Simulation summary

With r2SCAN meta-GGA, we obtain for Ba3PdAu [Amm2, orthorhombic] a R at λ = 450 nm of 29 %, a R at λ = 550 nm of 45 %, a R at λ = 633 nm of 48 % and a R at λ = 650 nm of 48 %.
Calculations on CaMg2Au4In [R-3m, rhombohedral] with r2SCAN meta-GGA yield a R at λ = 450 nm of 74 %, a R at λ = 550 nm of 72 %, a R at λ = 633 nm of 68 % and a R at λ = 650 nm of 69 %.
With r2SCAN meta-GGA, we obtain for Hf4ZnP [I422] a R at λ = 450 nm of 45 %, a R at λ = 550 nm of 43 %, a R at λ = 633 nm of 46 % and a R at λ = 650 nm of 48 %.
Calculations on ScZrRhZn [P4mm, tetragonal] with r2SCAN meta-GGA yield a R at λ = 450 nm of 46 %, a R at λ = 550 nm of 54 %, a R at λ = 633 nm of 56 % and a R at λ = 650 nm of 56 %.
Calculations on Pd14AgBi [P4/mmm] with r2SCAN meta-GGA yield a R at λ = 450 nm of 62 %, a R at λ = 550 nm of 65 %, a R at λ = 633 nm of 68 % and a R at λ = 650 nm of 68 %.
With r2SCAN meta-GGA, we obtain for Ba2BiZnO5 [Cmc2_1, orthorhombic] a R at λ = 450 nm of 15 %, a R at λ = 550 nm of 15 %, a R at λ = 633 nm of 14 % and a R at λ = 650 nm of 15 %.
With r2SCAN meta-GGA, we obtain for Pd3CdH [Pm-3m, cubic] a R at λ = 450 nm of 57 %, a R at λ = 550 nm of 56 %, a R at λ = 633 nm of 53 % and a R at λ = 650 nm of 53 %.
With r2SCAN meta-GGA, we obtain for Sc2IrSn [P4/mmm, tetragonal] a R at λ = 450 nm of 52 %, a R at λ = 550 nm of 51 %, a R at λ = 633 nm of 50 % and a R at λ = 650 nm of 51 %.